bare (0001)-oriented ruthenium surface, surface Ru atom (bonded to 9 Ru, and to 2 C of the adsorbate; level with the adsorbate-free surface's top heavy atom; one of 2 alike) beside the adsorbed product of the step Ru(EtCp)2 → C14H17Ru* + H* (Ru(EtCp)2 dissociates at a C-H bond of an ethyl's CH3), at a coverage of 0.99/nm² by r²SCAN ΔSCF on r²SCAN+rVV10 geometries (remark: its lab check passed, but had no case like this; the product may have lower forms) -> core-level Ru 3d5/2 binding energy (from the Fermi level, calibrated to one measured line) 279.66 eV, core-level Ru 3d5/2 binding-energy shift (relative to the substrate's own line) -0.34 eV, initial-state part of the Ru 3d5/2 shift (relative to the substrate's own line) -0.29 eV, final-state (screening) part of the Ru 3d5/2 shift (relative to the substrate's own line) -0.05 eV